First-principles data

Task: estimate the DFT (PBEsol) result for Zn and Ti co-doped wurtzite Al0.67Sc0.33N (4.17% and 4.17% of cation sites, respectively) (zero stress, one Al28Sc16Ti2Zn2N48 special quasirandom structure (SQS)).
Answer: longitudinal sound velocity v33^D 8.08 km s⁻¹

Q: What does rev-vdW-DF2 give for the reaction SiCH3* + H* → CH4* + Si* on Si-terminated ZrSi2(021) (axes c < a < b) (remark: not checked against measurements)?
A: The surface reaction energy ΔE, each adsorbate in its own cell is 0.59 eV.